Computed values

1. manganese(II,III) oxide [Fdd2, No. 43], -2.4% uniaxial deformation along [001], cell otherwise fixed: optB88-vdW magnetic moment per atom 0.00 μB/atom; vs measured: unstrained Mn3O4 (body-centred tetragonal, I41/amd): saturation moment per atom = 0.264 μB
2. Co3GePtS2 [R-3m, No. 166]: RPBE magnetic moment per atom 0.41 μB/atom
3. vanadium disulfide [Pa-3, No. 205], biaxially strained by +1% in the (001) plane: GGA-PBEsol magnetic moment per atom 0.47 μB/atom
4. Co3Pd3Sb2 [P4mm]: DFT-LDA magnetic moment per atom 0.16 μB/atom
5. Fe4MnNi3Pd2 [P4mm, No. 99], uniaxially strained by +0.75% along [100]: GGA-PBE magnetic moment per atom 1.75 μB/atom
6. manganese disulfide [Pa-3, No. 205]: RPBE magnetic moment per atom 0.34 μB/atom
7. copper(II) bromide, free-standing 2D crystal: GGA-PBEsol (remark: doubtful) magnetic moment per atom 0.00 μB/atom
8. Fe2CoNi [Fm-3m], at 12 GPa: revPBE magnetic moment per atom 1.93 μB/atom
9. N5Nb4V [I4/m, No. 87]: DFT-LDA magnetic moment per atom 0.12 μB/atom
10. YNiSn2O7 [Cmme]: r²SCAN magnetic moment per atom 0.09 μB/atom
11. Cr3LiO12V4 [P1, No. 1]: r²SCAN magnetic moment per atom 0.75 μB/atom
12. Fe2O10Sr5W [I4/mmm, No. 139]: PBE+U magnetic moment per atom 0.00 μB/atom
13. Ba2RuTaO6 [Fm-3m]: RPBE magnetic moment per atom 0.10 μB/atom
14. Mn2Fe2Co [Cm], +2.4% biaxial strain in the (001) plane: GGA-PBEsol (remark: doubtful) magnetic moment per atom 0.33 μB/atom
15. FeRhGe [P-62m]: r²SCAN magnetic moment per atom 1.00 μB/atom
16. NiPtRu2 [Cmmm, No. 65], constrained to the Fe2PtNi lattice: r²SCAN magnetic moment per atom 0.05 μB/atom
17. Mn2AlAs3 [P-6m2], on the lattice of Sc2AlAs3: GGA-PBEsol magnetic moment per atom 1.21 μB/atom
18. FeCo2NiB2 [Fmm2]: GGA-PBEsol magnetic moment per atom 0.65 μB/atom
19. GeMnSb2Se4Te [Cm, No. 8]: revTPSS magnetic moment per atom 0.56 μB/atom
20. Mn2PBr [Cm], +2% uniaxial strain along [100], other dimensions held: HSEsol magnetic moment per atom 0.00 μB/atom
21. CdCo2Zn7O10 [P3m1]: r²SCAN magnetic moment per atom 0.30 μB/atom
22. CoSb2Te4, free-standing 2D crystal: GGA-PBEsol magnetic moment per atom 0.15 μB/atom
23. In2MnSnTe4 [I-42m, No. 121]: HSE03 magnetic moment per atom 0.00 μB/atom
24. Ag2CoAl [Fm-3m]: DFT-LDA magnetic moment per atom 0.13 μB/atom